First-principles data

formula & case & method & remark & result \\
\hline
bare Cu(111) & ordered monolayer of the carboxylic acid C13H26O2 (R-COOH → RCOO* + ½ H2, R = dodecyl) & rev-vdW-DF2 & this kind of calculation missed its lab check & packing density with the lowest energy per molecule among 3.64, 4.55 and 5.21 4.55 molecules/nm² \\
bare (100)-oriented TiN surface & ordered monolayer of the amine C12H27N (R-NH2 → RNH2*, R = dodecyl) & BEEF-vdW on rev-vdW-DF2 geometries & this kind of calculation missed its lab check & packing density with the lowest energy per molecule among 3.2, 3.74 and 4.48 4.48 molecules/nm² \\
bare α-Al2O3(0001) & ordered monolayer of the thiol C11H22S (R-SH → RS* + H*, R = undec-10-enyl, H* on a surface anion) & rev-vdW-DF2 & this kind of calculation missed its lab check & packing density with the lowest energy per molecule among 2.56, 3.41 and 5.11 2.56 molecules/nm² \\
bare Ru(0001) substrate & ordered monolayer of the thiol C11H24OS (R-SH → RS* + ½ H2, R = 11-hydroxyundecyl) & BEEF-vdW on rev-vdW-DF2 geometries & this kind of calculation missed its lab check & packing density with the lowest energy per molecule among 3.97, 4.54 and 5.29 5.29 molecules/nm² \\
bare W(110) substrate & ordered monolayer of the amine C10H6F17N (R-NH2 → RNH2*, R = 1H,1H,2H,2H-perfluorodecyl) & r2SCAN+rVV10 on rev-vdW-DF2 geometries & this kind of calculation missed its lab check & packing density with the lowest energy per molecule among 2.36, 2.83 and 3.54 2.83 molecules/nm² \\
bare rutile TiO2(110) & ordered monolayer of the thiol C18H38S (R-SH → RS* + H*, R = octadecyl, H* on a surface anion) & rev-vdW-DF2 & this kind of calculation missed its lab check; sensitive to the slab's thickness; at one density or more, not every molecule is bonded to the surface; at one density or more, protons moved, so the layer isn't quite the equation's product & packing density with the lowest energy per molecule among 2.61, 3.49 and 5.23 2.61 molecules/nm² \\
bare monoclinic HfO2(-111) & ordered monolayer of the amine C6H7N (R-NH2 → RNH2*, R = phenyl) & r2SCAN+rVV10 on rev-vdW-DF2 geometries & this kind of calculation missed its lab check; at one density or more, protons moved, so the layer isn't quite the equation's product & surface density that minimises the energy per molecule, of the two values 2.29 and 4.58 2.29 molecules/nm² \\
bare m-WO3(001) surface & ordered monolayer of the sulfonic acid C10H5F17O3S (R-SO3H → RSO3* + H*, R = 1H,1H,2H,2H-perfluorodecyl, H* on a surface anion) & optB88-vdW on rev-vdW-DF2 geometries & this kind of calculation missed its lab check; at one density or more, protons moved, so the layer isn't quite the equation's product & surface density that minimises the energy per molecule, of the two values 1.84 and 3.69 3.69 molecules/nm² \\
α-quartz SiO2(0001) with 9.7 geminal silanols per nm² & ordered monolayer of the aminosilane C16H21NSi (O-H* + R-SiMe2(NMe2) → O-SiMe2R* + HNMe2, R = biphenyl-4-yl) & BEEF-vdW on rev-vdW-DF2 geometries & this kind of calculation missed its lab check; at one density or more, includes a rearrangement of the surface & packing density with the lowest energy per molecule among 1.95, 2.44 and 3.25 1.95 molecules/nm² \\
bare (111)-oriented Cu2O surface & ordered monolayer of the phosphonic acid C12H11O3P (R-PO(OH)2 → RPO3H* + H*, R = biphenyl-4-yl, H* on a surface anion) & r2SCAN+rVV10 on rev-vdW-DF2 geometries & this kind of calculation missed its lab check; a non-stoichiometric surface may be more stable; at one density or more, not every molecule is bonded to the surface; at one density or more, protons moved, so the layer isn't quite the equation's product; at one density or more, includes a rearrangement of the surface & surface density that minimises the energy per molecule, of the two values 3.23 and 4.84 3.23 molecules/nm² \\
bare Co(0001) substrate & ordered monolayer of the sulfonic acid C12H26O3S (R-SO3H → RSO3* + ½ H2, R = dodecyl) & BEEF-vdW on rev-vdW-DF2 geometries & this kind of calculation missed its lab check & packing density with the lowest energy per molecule among 3.17, 3.81 and 4.76 3.17 molecules/nm² \\
bare Mo(110) substrate & ordered monolayer of the phosphonic acid C11H23O3P (R-PO(OH)2 → RPO3H* + ½ H2, R = undec-10-enyl) & BEEF-vdW on rev-vdW-DF2 geometries & this kind of calculation missed its lab check & packing density with the lowest energy per molecule among 3.58, 4.09 and 4.77 4.77 molecules/nm² \\
bare Ag(111) substrate & ordered monolayer of the thiol C10H5F17S (R-SH → RS* + ½ H2, R = 1H,1H,2H,2H-perfluorodecyl) & BEEF-vdW on rev-vdW-DF2 geometries & this kind of calculation missed its lab check; without the metal adatoms that real thiolates bind & packing density with the lowest energy per molecule among 2.32, 2.78 and 3.47 3.47 molecules/nm² \\
bare m-ZrO2(-111) surface & ordered monolayer of the carboxylic acid C13H26O2 (R-COOH → RCOO* + H*, R = dodecyl, H* on a surface anion) & rev-vdW-DF2 & this kind of calculation missed its lab check & surface density that minimises the energy per molecule, of the two values 2.25 and 4.51 2.25 molecules/nm² \\